Computed values

Within r²SCAN+SOC, orthorhombic Pb2Y in Cmcm (+1.5% biaxial strain in the (100) plane) (remark: doubtful) is found to have a DOS near E_F (about ±0.2 eV) of 0.498 states/eV per atom.
trigonal CuAsS in P-3m1 was studied in MS0, where its DOS near E_F (about ±0.2 eV) equals 0.265 states/eV per atom.
Sc2Cu2C in R-3m (on the lattice of Sc2Ag2C) was studied in r²SCAN+D3(BJ)+SOC, where its DOS near E_F (about ±0.2 eV) equals 0.425 states/eV per atom.
tetragonal Al3Cu3NbTa in P4mm (-1.5% biaxial strain in the (001) plane) was studied in DFT-r2SCAN, where its DOS near E_F (about ±0.2 eV) equals 0.475 states/eV per atom, its energy relative to the unstrained structure equals 4.588 meV per atom and its ⟨σ_∥⟩ (tension positive) equals -3.466 GPa.
monoclinic MoNbTaSi6 in P2 was studied in BEEF-vdW, where its DOS near E_F (about ±0.2 eV) equals 0.317 states/eV per atom.
Within DFT-PBEsol, tetragonal Sn2ZnCa3 in P4/mmm is found to have a DOS near E_F (about ±0.2 eV) of 0.428 states/eV per atom, an orientationally averaged unscreened plasma frequency of 4.994 eV, a free-carrier plasma energy in the ab plane of 5.813 eV, a c-axis Drude plasma frequency of 2.688 eV, an orientation-averaged ρλ product of 16.52 10⁻¹⁶ Ω m² and a (ρλ)_ab of 12.50 10⁻¹⁶ Ω m².
orthorhombic GaRu3NbTi in Amm2 (+3% uniaxial strain along [001], other dimensions held) was studied in rev-vdW-DF2, where its DOS near E_F (about ±0.2 eV) equals 0.208 states/eV per atom.
orthorhombic Pd8CuCo in Cmmm (at 9 GPa) was studied in DFT-r2SCAN, where its DOS near E_F (about ±0.2 eV) equals 1.032 states/eV per atom, its spin polarisation of the electronic states near the Fermi level equals -55.20 % and its maximum local spin moment equals 2.364 Bohr magnetons.
cubic WVNb2 in Fm-3m was studied in DFT-PBEsol, where its DOS near E_F (about ±0.2 eV) equals 1.232 states/eV per atom and its mean Fermi velocity ⟨v_F⟩ equals 5.137 10⁵ m/s.
Within rev-vdW-DF2, orthorhombic VTiSi2 in Immm is found to have a DOS near E_F (about ±0.2 eV) of 0.595 states/eV per atom and a mean Fermi velocity ⟨v_F⟩ of 4.243 10⁵ m/s.
Within DFT-r2SCAN, CaPd2Pt2Ag in Imm2 is found to have a DOS near E_F (about ±0.2 eV) of 0.551 states/eV per atom, a polycrystalline shear modulus in the Voigt-Reuss-Hill approximation of 57.12 GPa, a Young's modulus (Voigt–Reuss–Hill average) of 151.1 GPa, a ν_VRH of 0.322, a longitudinal wave velocity of the polycrystalline aggregate of 4.308 km/s and a S-wave velocity of the polycrystalline material of 2.206 km/s.
Within r²SCAN+D3(BJ), Nb2S in P4/nmm (+3% uniaxial strain along [110], other dimensions held) is found to have a DOS near E_F (about ±0.2 eV) of 0.625 states/eV per atom, an energy relative to the unstrained structure of 14.41 meV per atom and a uniaxial stress σ (positive in tension) of 8.669 GPa.